Calculated properties

saddle point for the gas-phase WOCl₄ + Al(CH₃)₃ → WO(CH₃)Cl₃ + Al(CH₃)₂Cl ligand-exchange reaction, step 2 of 2 on the singlet surface; ωB97X-D3(BJ); Al–Cl distance (bond formed in the reaction): 2.17 angstrom; Mayer bond order for the aluminum–chlorine bond established in the course of the reaction: 0.89